Calculated properties

1. ionizing electron–Si(SiH3)Cl collision producing SiCl + SiH3⁺ + 2e in the gas phase: r2SCAN-D4//ωB97X-D3(BJ) (remark: not checked against measurements) thermochemical threshold at 0 K 10.59 eV
2. the gas-phase dissociative electron attachment e⁻ + Ir(CO)(PH3) → Ir(PH3)⁻ + CO: CCSD(T)//ωB97X-D3(BJ) (remark: not checked against measurements; a ground state's spin is unsure) thermochemical threshold at 0 K 1.60 eV
3. H⁻ + IrO⁺ ion-pair channel of gas-phase Ir(O)H under electron impact: PBE0-D3(BJ)//ωB97X-D3(BJ) (remark: not checked against measurements) thermochemical threshold at 0 K 11.70 eV
4. the gas-phase ion-pair formation e⁻ + InMe3(NCMe) → InMe2(NCMe)⁺ + CH3⁻ + e⁻, NCMe: acetonitrile: r2SCAN-D4//ωB97X-D3(BJ) (remark: not checked against measurements) thermochemical threshold at 0 K 7.49 eV
5. gas-phase electron-impact dissociative ionization e + W(CO)5(PH3) → W(CO)5⁺ + PH3 + 2e: ωB97M-V//ωB97X-D3(BJ) (remark: not checked against measurements; far from the other functionals) thermochemical threshold at 0 K 9.54 eV
6. the gas-phase dissociative ionization e⁻ + CdH → Cd + H⁺ + 2 e⁻: CCSD(T)//ωB97X-D3(BJ) (remark: not checked against measurements) thermochemical threshold at 0 K 14.26 eV
7. gas-phase DEA reaction TiHF3 + e⁻ → TiHF2 + F⁻: B2GP-PLYP-D3(BJ)//ωB97X-D3(BJ) (remark: not checked against measurements) thermochemical threshold at 0 K 2.58 eV
8. the gas-phase dissociative electron attachment e⁻ + GeH3(NEt2) → GeH3⁻ + NEt2: B2GP-PLYP-D3(BJ)//ωB97X-D3(BJ) (remark: not checked against measurements) thermochemical threshold at 0 K 1.49 eV
9. gas-phase dissociative electron attachment e⁻ + ZrF4(NMe3) → ZrF4⁻ + NMe3: ωB97M-V//ωB97X-D3(BJ) (remark: not checked against measurements) thermochemical threshold at 0 K 0.62 eV
10. gas-phase ion-pair dissociation e⁻ + RhI3 → RhI2⁺ (rearranged) + I⁻ + e⁻: r2SCAN-D4//ωB97X-D3(BJ) (remark: not checked against measurements; a ground state's spin is unsure) thermochemical threshold at 0 K 7.77 eV
11. gas-phase electron-impact dissociative ionization e + Ir(CO)2(NO) → Ir(CO)2⁺ + NO + 2e: r2SCAN-D4//ωB97X-D3(BJ) (remark: not checked against measurements; a ground state's spin is unsure) thermochemical threshold at 0 K 11.10 eV
12. the gas-phase dissociative electron attachment e⁻ + CF3CH2CF3 → CF3CH2 + CF3⁻, parent molecule: 1,1,1,3,3,3-hexafluoropropane: r2SCAN-D4//ωB97X-D3(BJ) (remark: not checked against measurements) thermochemical threshold at 0 K 2.31 eV
13. electron-induced breakup of a free Bi(OH) molecule into atomic bismuth, the OH⁺ cation and 2 outgoing electrons: ωB97M-V//ωB97X-D3(BJ) (remark: not checked against measurements) thermochemical threshold at 0 K 15.74 eV
14. the gas-phase dissociative electron attachment e⁻ + HfCp2Me → HfCpMe + Cp⁻: ωB97M-V//ωB97X-D3(BJ) (remark: not checked against measurements; spin-contaminated) thermochemical threshold at 0 K 2.89 eV
15. gas-phase dissociative electron attachment e⁻ + FeCpH(CO)2 → FeCp(CO)2 + H⁻: ωB97M-V//ωB97X-D3(BJ) (remark: not checked against measurements) thermochemical threshold at 0 K 1.84 eV
16. gas-phase electron-impact dissociative ionization e + FeCl2(CO)4 → FeCl2(CO)3⁺ + CO + 2e: ωB97M-V//ωB97X-D3(BJ) (remark: not checked against measurements; a ground state's spin is unsure) thermochemical threshold at 0 K 9.34 eV
17. gas-phase dissociative ionization e⁻ + Zn(OSiMe3) → Zn + OSiMe3⁺ (rearranged) + 2 e⁻: CCSD(T)//ωB97X-D3(BJ) (remark: not checked against measurements) thermochemical threshold at 0 K 8.22 eV
18. O⁻ + Ru(O)H⁺ ion-pair channel of gas-phase RuO2H under electron impact: B2GP-PLYP-D3(BJ)//ωB97X-D3(BJ) (remark: not checked against measurements; a ground state's spin is unsure) thermochemical threshold at 0 K 13.16 eV
19. the gas-phase dissociative ionization e⁻ + RuI(CO)4 → Ru(CO)4 + I⁺ + 2 e⁻: r2SCAN-D4//ωB97X-D3(BJ) (remark: not checked against measurements; includes a large, rough spin-orbit shift) thermochemical threshold at 0 K 12.36 eV
20. the gas-phase dissociative electron attachment e⁻ + PtI → Pt + I⁻: PBE0-D3(BJ)//ωB97X-D3(BJ) (remark: not checked against measurements; includes a large, rough spin-orbit shift; a ground state's spin is unsure) thermochemical threshold at 0 K -0.38 eV
21. the gas-phase dissociative ionization e⁻ + B(CF3)3 → B(CF3)2 + CF3⁺ + 2 e⁻: PBE0-D3(BJ)//ωB97X-D3(BJ) (remark: not checked against measurements) thermochemical threshold at 0 K 13.19 eV
22. non-resonant production of the Hf⁺/Br⁻ ion pair by electron impact on gaseous HfBr: r2SCAN-D4//ωB97X-D3(BJ) (remark: not checked against measurements; includes a large, rough spin-orbit shift; an atom's spin-orbit lowering may be too small) thermochemical threshold at 0 K 7.64 eV
23. the gas-phase dissociative electron attachment e⁻ + SnHMe3 → SnHMe2 + CH3⁻: r2SCAN-D4//ωB97X-D3(BJ) (remark: not checked against measurements) thermochemical threshold at 0 K 2.81 eV
24. the gas-phase dissociative electron attachment e⁻ + TiF3 → TiF2 + F⁻: B2GP-PLYP-D3(BJ)//ωB97X-D3(BJ) (remark: not checked against measurements) thermochemical threshold at 0 K 2.96 eV